Computed values

- HfO2 in the centrosymmetric, antipolar orthorhombic Pbca structure, pinned to the (011) surface mesh of the polar phase at -3% biaxial strain, own lowest-energy film orientation: r²SCAN+rVV10 effective coordination number of hafnium 6.8, mean Hf bond length 2.112 Å, effective coordination number of oxygen 3.4, mean O bond length 2.111 Å